DFT results

Task: estimate the HSE06 on r2SCAN+rVV10 geometries result for a free-standing (001) film of 6 cation layers cut from polar orthorhombic (Pca21) ZrO2 (polar axis c, with 1 NH3 taken up on each face per 27 Å² cell, faces named by its polarization as cut) (remark: not checked against measurements; the film left that phase as it relaxed, and what it became depends on the search; rough, as the bare film leaves this phase).
Answer: reaction energy per NH3 taken up by the bare film (negative if exothermic) -1.155 eV

Task: estimate the one-shot HSE06 on r2SCAN+rVV10 orbitals and geometries result for a free-standing (011) slab of polar orthorhombic (Pca21) Hf0.5Zr0.5O2 with 12 cation layers (spontaneous polarization along c, Hf and Zr on alternating atomic planes, 1 × 2 lateral cell, positive face gains and negative face loses 1 O²⁻ per 75 Å²) (remark: not checked against measurements; rough, as the bare film leaves this phase).
Answer: per-pair energy of adding charges to the surfaces of the bare film (negative means energetically favourable) 1.826 eV

Q: What does HSE06 on r2SCAN+rVV10 geometries give for a free-standing (001) film of 6 cation layers cut from polar orthorhombic (Pca21) HfO2 (polar axis c, with 1 × (F⁻ added on the positive face and H⁺ added on the negative face) per 26 Å² cell) (remark: not checked against measurements; rough, as the bare film leaves this phase)?
A: The formation energy per pair of surface charges from the clean film and HF (negative when energetically favoured) is -0.596 eV.

Task: estimate the PBEsol on r2SCAN+rVV10 geometries result for an unsupported (0001) nanosheet of 4 cation layers taken from the wurtzite polymorph of ZnO (P6_3mc) (2×2 slab model with a 36 Å² cross section, F⁻/H⁺ added to the positive/negative side, 2 per side) (remark: not checked against measurements; rough, as the bare film leaves this phase).
Answer: formation energy per pair of surface charges from the clean film and HF (negative when energetically favoured) -1.832 eV